Computed values

According to HSE06 with spin-orbit coupling, on the junction's k-mesh, triclinic BeZnCuAg₃Si₂Se₇S in P1 has a calculated band gap of the junction's crystal, with spin-orbit coupling of 2.30 eV.